* CdHgTe₂ in Pmn2₁: MS-PBEl energy of mixing from CdTe and HgTe in the P42/mnm structure 5.062 meV/atom
* CdHg3Te4 in Amm2: MACE-MPA-0+D3(BJ) (machine-learned potential) energy of mixing from CdTe and HgTe in the P42/mnm structure 0.687 meV/atom
* Cd₃HgTe₄ in Amm2: PBE0 (remark: doubtful: it includes the strain energy of another functional's geometry) energy of mixing from CdTe and HgTe in the P42/mnm structure 1.087 meV/atom